Within r²SCAN+rVV10, Tl3OAt in P63/mmc is found to have a theoretical E_gap of 1.35 eV. YRhZnSi2 in No. 119 was studied in r2SCAN meta-GGA, where its wavelength of the dip in reflectivity equals 670 nm and its dip reflectance equals 45 %. Within r2SCAN meta-GGA, ScZn2Al in No. 40 is found to have a N_3d(E_F) of Sc in states/(eV·Sc atom) of 0.84, a N_3d(E_F) of Zn in states/(eV·Zn atom) of 0.013 and a N_3p(E_F) of Al in states/(eV·Al atom) of 0.29. Within r²SCAN+rVV10, C18H9BO3 in No. 15 is found to have a m*_DOS (electrons) of 3.1 mₑ, a 300 K effective density of conduction-band states N_C of 1.4e+20 cm⁻³, a CB1–CB2 separation of 0.43 eV, an effective mass of holes of 6.0 mₑ, a DOS effective mass m*_DOS (holes) of 7.4 mₑ and a 300 K effective density of valence-band states N_V of 5e+20 cm⁻³. Within r2SCAN meta-GGA, Y2MgRhO6 in No. 14 is found to have a ⟨V_Bader⟩(Y) of 12.1 Å^3, a ⟨V_Bader⟩(Mg) of 4.4 Å^3, a ⟨V_Bader⟩(Rh) of 10.6 Å^3 and a ⟨V_Bader⟩(O) of 12.4 Å^3. Within r2SCAN meta-GGA, Sr3CaRu2O9 in No. 14 is found to have a Ru 4d electron count per atom (filled states) of 5.5, a centroid of the occupied Ru 4d PDOS (E_VBM = 0) of -4.26 eV, an O 2p electron count per atom (filled states) of 5.1 and a centroid of the occupied O 2p PDOS (E_VBM = 0) of -2.70 eV. Within r2SCAN meta-GGA, FePtCu in No. 11 is found to have a minimum iron–platinum bond distance d_min of 2.57 angstrom and a Cu–Cu nearest-neighbor distance of 2.58 angstrom. NbNiRuRh in No. 47 was studied in r2SCAN meta-GGA, where its electric field gradient V_zz at Nb equals -0.61 ×10²¹ V/m², its quadrupole asymmetry parameter for niobium equals 0.35, its absolute value of the nuclear quadrupole coupling constant of niobium equals 4.75 MHz, its highest NQR transition frequency for Nb equals 0.783 MHz, its electric field gradient V_zz at Ni equals -0.32 ×10²¹ V/m² and its quadrupole asymmetry parameter for nickel equals 0.48. Within r2SCAN meta-GGA, Sc3Pd12Bi in No. 123 is found to have a ΔH_f of -0.72 eV atom⁻¹. Ba2GaAsP in Pmmn was studied in r²SCAN+rVV10, where its absorption cross section per unit volume of a small sphere in water from 400 to 700 nm equals 14 μm²/μm³ and its absorption cross section per unit volume of a small sphere in water from 700 to 1350 nm equals 8.3 μm²/μm³. Within r²SCAN+rVV10, Sn3PS4Cl3 in No. 146 is found to have a ⟨V_Bader⟩(Sn) of 28.4 Å^3, a ⟨V_Bader⟩(P) of 10.0 Å^3, a ⟨V_Bader⟩(S) of 28.9 Å^3 and a ⟨V_Bader⟩(Cl) of 33.5 Å^3. Within r2SCAN meta-GGA, MgRuGa5 in No. 123 is found to have an Im ε_inter at ħω = 0.5 eV of 68, an Im ε_inter at ħω = 0.75 eV of 45, an Im ε_inter at ħω = 1 eV of 35, an Im ε_inter at ħω = 1.25 eV of 33, an Im ε_inter at ħω = 1.5 eV of 32 and an Im ε_inter at ħω = 2 eV of 30.